Computed values

low-density non-crystalline InGaZnO4 (mass density 5.53 g/cm³), Zn atom (bonded to 5 O at 1.91 to 2.43 Å), defect-free quenched configuration #7
functional: LAK on r²SCAN geometries
remark: such values missed their lab check; a learned potential made the glass; the sign means little, as η is near 1
quadrupole coupling C_Q of ⁶⁷Zn: -27.1 MHz